Simulation summary

* Y5Mo2O12 (C2): r²SCAN+U volumetric mass density 5.48 g/cm^3, energy relative to the most stable decomposition products -6 meV atom⁻¹
* Ga₂Ge₂SeS (R3m): r²SCAN+D4 calculated Kane energy parameter of the lowest vertical band-to-band transition 0.57 eV
* Sc₃Ti₅C₈ (R3̄m): r²SCAN bulk modulus 219 GPa
* Ni₁₃O₁₄ (R3̄): r²SCAN heat of formation -1.13 eV per atom